Crystal  Space group  System  Theory  Result
hexagonal GdCuSn  P63mc  Sn-119 Mossbauer data  DFT (r2SCAN)  chemical isomer shift of tin relative to SnO2 or CaSnO3 1.70 mm/s; electric quadrupole splitting at the tin nucleus -0.65 mm/s; Vzz at the Sn nucleus 7.79 ×10²¹ V/m²; ηQ(Sn) 0.02
SrGa2Sn  Pnma  119Sn Mössbauer spectrum  DFT (r2SCAN)  chemical isomer shift of tin relative to SnO2 or CaSnO3 2.17 mm/s; electric quadrupole splitting at the tin nucleus -0.85 mm/s; Vzz at the Sn nucleus 10.1 ×10²¹ V/m²; ηQ(Sn) 0.33
antiperovskite Fe3SnC  Pm-3m  119Sn Mössbauer spectrum  DFT (r2SCAN)  chemical isomer shift of tin relative to SnO2 or CaSnO3 1.46 mm/s; electric quadrupole splitting at the tin nucleus -0.28 mm/s; Vzz at the Sn nucleus 3.40 ×10²¹ V/m²; ηQ(Sn) 0.00
Ba2Mg4In3Sn  P-4m2  119Sn Mössbauer spectrum  DFT (r2SCAN)  chemical isomer shift of tin relative to SnO2 or CaSnO3 2.15 mm/s; electric quadrupole splitting at the tin nucleus 1.33 mm/s; Vzz at the Sn nucleus -16.0 ×10²¹ V/m²; ηQ(Sn) 0.00
hexagonal Sm3CuSnS7  P63  Sn-119 Mossbauer data  DFT (r2SCAN)  chemical isomer shift of tin relative to SnO2 or CaSnO3 1.35 mm/s; electric quadrupole splitting at the tin nucleus 0.24 mm/s; Vzz at the Sn nucleus -2.95 ×10²¹ V/m²; ηQ(Sn) 0.00
cubic TiCu4Sn  F-43m  Sn-119 Mossbauer data  DFT (r2SCAN)  chemical isomer shift of tin relative to SnO2 or CaSnO3 1.36 mm/s; electric quadrupole splitting at the tin nucleus 0.00 mm/s
tetragonal La2Ga2Sn  P4/mbm  Sn-119 Mossbauer data  DFT (r2SCAN)  chemical isomer shift of tin relative to SnO2 or CaSnO3 1.91 mm/s; electric quadrupole splitting at the tin nucleus 1.27 mm/s; Vzz at the Sn nucleus -15.3 ×10²¹ V/m²; ηQ(Sn) 0.00
tetragonal La2Rh4SnAs3  P-4m2  Sn-119 Mossbauer data  DFT (r2SCAN)  chemical isomer shift of tin relative to SnO2 or CaSnO3 1.84 mm/s; electric quadrupole splitting at the tin nucleus 1.53 mm/s; Vzz at the Sn nucleus -18.4 ×10²¹ V/m²; ηQ(Sn) 0.00
tetragonal La4SnAs2  I-42d  Sn-119 Mossbauer data  r²SCAN+rVV10  chemical isomer shift of tin relative to SnO2 or CaSnO3 1.90 mm/s; electric quadrupole splitting at the tin nucleus -0.05 mm/s; Vzz at the Sn nucleus 0.55 ×10²¹ V/m²; ηQ(Sn) 0.00
tetragonal Ag2Sn  I4/mmm  Sn-119 Mossbauer data  DFT (r2SCAN)  chemical isomer shift of tin relative to SnO2 or CaSnO3 2.37 mm/s; electric quadrupole splitting at the tin nucleus 1.08 mm/s; Vzz at the Sn nucleus -13.0 ×10²¹ V/m²; ηQ(Sn) 0.00
RbBeSnBr5  C2/c  119Sn Mössbauer spectrum  r²SCAN+rVV10  chemical isomer shift of tin relative to SnO2 or CaSnO3 4.23 mm/s; electric quadrupole splitting at the tin nucleus 0.92 mm/s; Vzz at the Sn nucleus -10.9 ×10²¹ V/m²; ηQ(Sn) 0.28
La2AlSn2  Immm  119Sn Mössbauer spectrum  DFT (r2SCAN)  chemical isomer shift of tin relative to SnO2 or CaSnO3 1.98 mm/s; electric quadrupole splitting at the tin nucleus 1.87 mm/s; Vzz at the Sn nucleus -19.9 ×10²¹ V/m²; ηQ(Sn) 0.93